Calculated properties

## hexagonal YCo3Ni2 intermetallic (P6/mmm, #191)
r²SCAN results
bulk modulus B: 137 GPa

## Co3Pd5 (P4/mmm)
r²SCAN results
ρ: 10.81 g/cm³
energy above the convex hull of competing phases: 23 meV per atom
cohesive energy (E_coh): 4.34 eV atom⁻¹
D(E_F): 0.79 per eV per atom